DFT results

| formula | space group | system | theory | remark | top zone-centre optical mode [cm-1] |
|---|---|---|---|---|---|
| Rb2PtI6 | No. 225 | +3% biaxial strain in the (001) plane | GGA-PBEsol | without LO-TO splitting | 184 |
| Fe5Ni | No. 12 | - | MEAM (force field) | without LO-TO splitting | 274 |
| 1T-NbSe2 | No. 164 | -1% biaxial strain in the (0001) plane | GFN1-xTB (tight binding) | without LO-TO splitting | 279 |
| FeCl2 | No. 166 | - | rev-vdW-DF2 | without LO-TO splitting | 274 |